Calculated properties

We ran r2SCAN, with a core hole on KC2O3F3 (Pm, no. 6) (element: O) and found that its mean O 1s BE (with core hole) is 531.40 eV and its range of O 1s core-level binding energies across sites is 2.90 eV.
When thallium tantalum selenide (TlTaSe2) (P63/mmc, no. 194) is calculated with PBEsol, the maximum-to-minimum directional resistivity ratio is 1.02, the phonon contribution to the resistivity at T = 300 K along the best-conducting axis is 119.36 μΩ·cm and the 300 K nanowire resistivity for a square cross section 8 nm on a side is 153.1 μΩ·cm.
We ran r2SCAN on YbRhH3 (Pm-3m) and found that its average volume per atom is 9.6 Å³/atom.
When MgC2 (P42/mnm) is calculated with rev-vdW-DF2, the total magnetic moment per atom is 0.00 μB per atom.
When Lu2RuTl intermetallic (P4/mmm, no. 123) is calculated with r2SCAN, the total magnetic moment per atom is 0.00 μB per atom.
We ran PBEsol on ThTc3C (Pm-3m) and found that its D_calc is 11.98 g cm⁻³ and its density of states at the Fermi level is 1.15 per eV per atom.
When lanthanum chloride (LaCl) (P63/mmc, no. 194) is calculated with isotropic Eliashberg theory in PBEsol, the isotropic Eliashberg T_c is 0.0 K.
We ran r2SCAN on Li6SrIn intermetallic (R-3m, no. 166) and found that its E_f is -0.12 eV/atom.
We ran r2SCAN+rVV10, from the Fermi surface on Li2IrPt (P-6m2) and found that its mean plasma frequency is 6.95 eV.
When Sc2O2Se (P63/mmc) is calculated with r2SCAN, of the electrons alone, at long wavelengths, the n is 2.540 and the birefringence is 0.010.
We ran G0W0 from r2SCAN on BaGa2SnSe6 (P1) and found that its smallest vertical quasi-particle gap at the G₀W₀ level with an r²SCAN reference is 2.92 eV and its E_g,dir − E_g (G0W0 on r2SCAN) is 0.00 eV. In experiments on BaGa2SnSe6 (trigonal, R3), the band gap is 1.95 eV.
We ran r2SCAN on NaAl(SO4)2 (C2/m, no. 12) and found that its E_f is -2.01 eV/atom.
When beta-BiI is calculated with Boltzmann transport at a constant relaxation time (r2SCAN's bands fitted to HSE06's, with spin-orbit coupling), the peak thermoelectric power factor (PF) for holes at 600 K with a constant relaxation time of 10 fs is 9.0 μW/(cm K²), the peak thermoelectric power factor (PF) for holes along the most favourable axis at 600 K with a constant relaxation time of 10 fs is 27.6 μW/(cm K²), the undoped Seebeck coefficient at 600 K is -33 μV/K, the transport effective mass of electrons for n = 10²⁰ cm⁻³ at 600 K is 0.25 m_e, the Seebeck coefficient at 600 K and an electron concentration of 10²⁰ cm⁻³ in the constant relaxation time approximation is -63 μV/K and the inertial (conductivity) effective mass at 600 K with 10²⁰ holes/cm³ is 0.38 m_e.
We ran r2SCAN on calcium palladium phosphide (CaPdP) (P63/mmc, no. 194) and found that its minimum plasma energy over polarizations is 1.54 eV, its solar absorptance α_s (flat surface) is 46 %, its plasmonic FOM (−Re ε/Im ε) at 800 nm is 0.24, its reflectance at 800 nm is 67 %, its visible light transmittance of a film 10 nm thick is 42 % and its ΔR between polarizations at 800 nm is 44 points.
We ran r2SCAN on YbHgSn (P63mc) and found that its electron-phonon resistivity at 300 K is 41.3 μΩ·cm.
When NaSrYWO6 (F-43m, no. 216) is calculated with r2SCAN, the E_f is -2.90 eV/atom.